First-principles data

HSE06 gives InAlAgLiS4 (I-4) (strained +1.5% in shear between [001] and [100]) a mean NN distance of 2.347 Å, a min. Li–1NN distance of 2.434 Å and a largest Li–ligand distance in the first coordination shell of 2.447 Å.